Calculated properties

GGA-PBEsol predicts that VMoGeSi3 [Amm2] has a DOS near EF (about ±0.2 eV) of 0.361 states/eV per atom.

GGA-PBEsol gives Zr2SiGe [Pmn21] (-3% biaxial strain in the (001) plane) a DOS near EF (about ±0.2 eV) of 0.271 states/eV per atom, a total energy per atom referenced to zero strain of 33.04 meV per atom and an average in-plane normal stress (+ tensile, − compressive) of -10.44 GPa.

GGA-PBE predicts that MgCu2ZrO4 [P-6m2] (remark: doubtful) has a DOS near EF (about ±0.2 eV) of 0.480 states/eV per atom.

rSCAN gives tetragonal HgZnSb [#129] (in the unit cell of NaZnSb) a DOS near EF (about ±0.2 eV) of 0.390 states/eV per atom.